crystal; functional; Ru-Cl separation at the saddle point for the dissociating bond [Å]; magnitude of the imaginary vibrational wavenumber at the saddle point, slab kept rigid [cm^-1]; Q_ads^TS (Bader, net) [e]; ΔE_ZPE‡ for the forward reaction [eV]
the reaction RuCl(CO)3* → Ru(CO)3* + Cl* on Al/Ru-terminated RuAl(110); rev-vdW-DF2; 3.27; 77; -1.80; 0.02